DFT results

hydrogen interstitial near the heterointerface of an amorphous ZrO2 film on amorphous Al2O3 (4.2 Å into the amorphous ZrO2 from interface 2, bonded to 1 O at charge +1, bonded to 2 Zr at charge -2) was studied in HISS (remark: one site in one model; a metastable level in HSE06; the H stays a proton, with its electrons on the stack's own atoms; the same calculation in HSE06 missed its lab check), where its ε(0/-1) − E_VBM, a-ZrO2 equals 3.01 eV.